DFT results

Calculations on Cu2Ba2O5 (Pna21) with derived from AMSET without the carriers' screening of phonons (r2SCAN's bands fitted to HSE06's, with spin-orbit coupling), and from the phonons' Boltzmann equation (r2SCAN+U) yield a maximum p-type thermoelectric figure of merit at 300 K (calculated κ_L) of 0.02.